Simulation summary

| Compound | Space group | System | Theory | Remark | CBM effective mass [m_0] |
|---|---|---|---|---|---|
| AlNSe2Zn2 | Cmc21 | - | GGA-PBEsol | - | 0.15 |
| CdCl12Cs4Sc2 | R-3m | +1.12% shear deformation between [11-20] and [1-100] | HSE | doubtful | 2.07 |
| cubic BaZrO3 | Pm-3m | -1% biaxial strain in the (110) plane | GLLB-SC | - | 0.57 |
| Cs2TiI3Cl3 | Fmm2 | - | GGA-PBEsol | doubtful | 1.56 |